Formula; Case; Theory; Remark; Result
the reaction SiH3N(CH3)2* → N(CH3)2* + SiH3* on Si-terminated tetragonal MoSi2(112) precovered with 3.6 (Cp) per nm²; 1.65 nm² cell; RPBE//rev-vdW-DF2; "the layer rearranges into a higher form than its reference, and a lower one may exist; the search may have missed a lower arrangement of the layer; the reactant is unbound in this method, so this means little"; activation barrier from the adsorbed reactant 2.53 eV
the reaction Pt(cod)* + O* → Pt* + cyclo[CH(O)CH2CH2CHCHCH2CH2CH]* on Pt(111); cod: 1,5-cyclooctadiene; optB88-vdW//rev-vdW-DF2; "the same calculation in rev-vdW-DF2 missed its lab check; the saddle is only one stage's, and another may be higher; DFT didn't follow the whole path"; activation barrier from the separately adsorbed reactants 2.54 eV
wurtzite gallium mononitride; Fe-Sn pair (Fe_Ga–Sn_Ga), net spin 5 μB at charge +1 and 4 μB at charge 0, in a metastable form at charge 0; DD-r²SCAN; -; "transition level above valence band (+1/0) 2.60 eV; transition level below conduction band (+1/0) 1.09 eV"
AlF3 in the amorphous phase; ligand transfer F* + TiCl4 → Cl* + TiFCl3, which hands Cl to a top Al atom (originally bonded to 5 F), 1.39 nm² cell; r²SCAN+rVV10; one site of one small amorphous model; length of the new Cl-Al bond in the product 2.08 Å
Ni at the Σ3(111)[1-10] coherent twin boundary in fcc Rh; substituting for Rh, 5.33 solute atoms per nm²; DFT-r2SCAN; the functionals differ on the solute's moment; magnetic moment of the Ni solute 0.90 μB
SiO2 on Si0.75Ge0.25(001) pseudomorphic to Si; "Si atom (bonded to 4 Si at 2.34 to 2.62 Å; 2.1 Å from the defect's centre; 3.4 Å into the Si0.75Ge0.25 from the interface) at a Ge vacancy (charge -1; spin moment 1 μB; 2.1 Å into the Si0.75Ge0.25 from the interface) in a stack"; HSE06 ΔSCF; "atoms' shifts narrowly missed their lab check; one small model of the interface; the alloy is an ordered stand-in; the mean of any spin-split line; the frozen core made Si's shifts 12% too large in test molecules"; core-level Si 2p binding-energy shift (relative to the same atom without the defect) -0.91 eV
the aqueous cleavage of the Si-O bond of Si(CH3)2-O in the ring Si(CH3)2O(SiH2O)3 (a cluster model of a low-k organosilicate) by water (helped by H3PO4); 3 further explicit waters, etchant at 1 mol/L, direct path with no adduct; LC-ωPBE-D3(BJ)/SMD//B3LYP-D4; "this method missed its lab check; the change with temperature is unreliable"; "log10 of the Eyring rate per bond in s⁻¹ (80 °C, 1 mol/L of etchant) -3.4; log10 of the Eyring rate per bond in s⁻¹ (160 °C, 1 mol/L of etchant) -2.2"
sinoite (disilicon dinitride oxide); Al-O pair (Al_Si–O_N), charge +1, spin 1/2, about C1 symmetry, nucleus: Si with 1 O at 1.60 Å and 3 N at 1.70 to 1.76 Å, 1.76 Å from the atom with the most spin; DFT-HSE06; the isotropic part lacks core polarization; "isotropic ²⁹Si hyperfine coupling a 24.7 MHz; axial ²⁹Si hyperfine coupling b (A∥ = a + 2b) -0.21 MHz"